{"compound": "BaGe₂", "space_group": "Pnma, No. 62", "system": "silicon substituting for germanium (Si_Ge), position 8d, fractional coordinates 0.19, 0.06, 0.65, growth limit with the lowest E_form for this defect", "method": "r2SCAN with HSE06 band edges", "E_form at the VBM (q = 0) [eV]": 0.07}
{"compound": "zinc-blende CdSe", "space_group": "F4̄3m, No. 216", "system": "oxygen substituting for selenium (O_Se), growth conditions giving the lowest defect formation energy", "method": "r2SCAN+rVV10 with HSE06 band edges", "E_form at the VBM (q = 0) [eV]": 0.84, "E_form at the VBM (q = -1) [eV]": 3.17}
{"compound": "HT-clinoenstatite MgSiO₃", "system": "interstitial hydrogen (Hᵢ), growth conditions giving the lowest defect formation energy", "method": "r2SCAN with HSE06 band edges", "E_form at the VBM (q = +1) [eV]": -1.99, "E_form at the VBM (q = 0) [eV]": 3.52, "E_form at the VBM (q = -1) [eV]": 7.08}
{"compound": "Cu₂CaS₂", "space_group": "P3̄m1, No. 164", "system": "copper self-interstitial (Cuᵢ), growth conditions giving the lowest defect formation energy", "method": "r2SCAN with HSE06 band edges", "E_form at the VBM (q = +1) [eV]": 0.58, "E_form at the VBM (q = 0) [eV]": 2.84, "E_form at the VBM (q = -1) [eV]": 5.24}
{"compound": "Mg₂Na₁₄Te₉", "space_group": "P3̄, No. 147", "system": "interstitial hydrogen (Hᵢ), growth conditions giving the lowest defect formation energy", "method": "r2SCAN+rVV10 with HSE06 band edges", "E_form at the VBM (q = +1) [eV]": 0.47, "E_form at the VBM (q = 0) [eV]": 2.40, "E_form at the VBM (q = -1) [eV]": 3.83}
{"compound": "Ga₃Os", "space_group": "P4₂/mnm, No. 136", "system": "boron substituting for gallium (B_Ga), growth environment most conducive to this defect, lattice site 4c (0, 0.5, 0)", "method": "r2SCAN with HSE06 band edges", "E_form at the VBM (q = 0) [eV]": 1.27}
{"compound": "monoclinic Ga₂O₃", "system": "yttrium substituting for gallium (Y_Ga), Wyckoff position 4i (0.34, 0, 0.19), at the chemical potential limit that most favours the defect", "method": "r2SCAN with HSE06 band edges", "E_form at the VBM (q = 0) [eV]": 1.39}
{"compound": "Mg2HgZnSe4", "space_group": "I-42m", "system": "Zn on Mg's site, in the growth that favours it most", "method": "r2SCAN+rVV10 with HSE06 band edges", "E_form at the VBM (q = +2) [eV]": 0.32, "E_form at the VBM (q = 0) [eV]": 0.00}